Compound  Symmetry  Case  Theory  Density of states within about 0.4 eV of the Fermi level [states/eV per atom]
NbMoAs2  C2  3 + 3 superlattice  mBEEF  0.501
AgCu2Br4  No. 111  -  r2SCAN  0.934
WCr5  No. 65  -  r2SCAN  0.653
B2 CoGa  Pm-3m  -  HSE06  0.349